First-principles data

formula  space group  functional  bulk modulus [GPa]  experiment
Cd2ZnHgSSe3  Pm  PBEsol  56  -
GaAlAsP  I2<sub>1</sub>2<sub>1</sub>2<sub>1</sub>, #24  LDA  83  -
Mg<sub>2</sub>Hg<sub>2</sub>Se<sub>3</sub>S  Fmm2, #42  PBEsol  51  -
Cs<sub>5</sub>AgSeS<sub>2</sub>  Cm, #8  PET-OMAD-S+D3(BJ) (machine-learned potential)  15  -
AlIn<sub>3</sub>N<sub>4</sub>  P-43m, #215  MACE-MPA-0 (machine-learned potential)  133  -
Cd<sub>2</sub>Al<sub>4</sub>Se<sub>3</sub>S<sub>5</sub>  Cm, #8  PET-MAD-S 1.6 (machine-learned potential)  82  -
In2Ga2N3As  Cm  PET-OMAD-S (machine-learned potential)  103  -
Zn<sub>5</sub>S<sub>4</sub>Se  R3m, #160  PET-OMat-S (machine-learned potential)  66  -
Mg8Si3Ge  Pm-3m  PBE  54  -
GePb3C3Sn  Cm  PET-OMAD-S (machine-learned potential)  79  -
cubic GaSb  -  PBE+D3  48  bulk modulus = 56 GPa (polycrystal, 298 K)
Mn2Fe2Co  C2/m  MEAM (force field)  168  -
Na<sub>4</sub>Ag<sub>4</sub>Se<sub>2</sub>TeS  I4mm, #107  LDA  45  -
rock-salt MgO  -  PBEsol  161  bulk modulus = 162.8 GPa (298 K, isothermal)
RuCoAl2  R-3m  MACE-MPA-0 (machine-learned potential)  195  -
delafossite AgInO<sub>2</sub>  R-3m, #166  PBE  108  -